DFT results

In2GaSb3 (Imm2) by DFT (PBEsol) (remark: without LO-TO splitting) -> highest-frequency Γ mode without LO–TO splitting 205 cm-1
NbVN2 (P-6m2) by DFT (PBEsol) -> electronic DOS in a window of about ±0.4 eV centered on the Fermi energy 0.355 states/eV per atom
ordered Sc2AsSe0.5S0.5 (P2/m), neutral vacant As site (site 1 of 2), 32-atom cell, from the pure elements by r2SCAN meta-GGA -> formation energy 3.80 eV
La2Rh4AgAs3 (P-4m2), neutral vacant Rh site (site 2 of 3), 30-atom cell, from the pure elements by SCAN+rVV10 (remark: doubtful: it includes the strain energy of another functional's geometry) -> formation energy 1.76 eV
Co3Si2 (P-3m1), Sb at the Si position, 1 in 12 by r2SCAN meta-GGA (remark: doubtful) -> energy of substitution 2.52 eV
MgNiSn2 (100) (Cmmm), 11.5 Å film by HSE06 hybrid DFT -> electronic DOS in a window of about ±0.2 eV centered on the Fermi energy 0.363 states/eV per atom
TaRuRhGe (100) (I-4m2), 6.0 Å film by r²SCAN+D3(BJ) -> E_surf 2.91 J m-2
Na4InBr5 (110) (I4/m), 13.5 Å film by r²SCAN+rVV10 -> E_surf 0.34 J m-2
Sc2VInN (P4/mmm), neutral In vacancy, 30-atom cell by r²SCAN+D3(BJ) -> electronic DOS in a window of about ±0.4 eV centered on the Fermi energy 0.531 states/eV per atom, spin polarization P close to the Fermi level 4.80 %, M_tot per cell 13.74 Bohr magnetons, max. atomic spin moment ms 1.880 Bohr magnetons
MgRh3In2 (P4/mmm) by TM -> electronic DOS in a window of about ±0.2 eV centered on the Fermi energy 0.250 states/eV per atom
SrPtIn, slab cut parallel to the (001) plane, about 14 Å thick (on the ordered crystal's own axes) by HISS -> calculated band-gap energy 0.00 eV
monoclinic tungstia (P21/c), In at the W position (site 2 of 2), 1 in 8 by DFT (PBEsol) -> max. atomic spin moment ms 0.502 Bohr magnetons